Calculated properties

Crystal; Space group; Functional; m_h* along [101] [m0]; Effective mass of holes in the b direction [m0]
Na2PbReCl8; P2/m; r²SCAN+rVV10; 0.45; 0.94